{"compound": "CaEr2S3", "space_group": "P-3m1", "method": "PET-OMat-S (machine-learned potential)", "min. optical phonon freq. at Γ (imag. as negative) [cm^-1]": 90.87}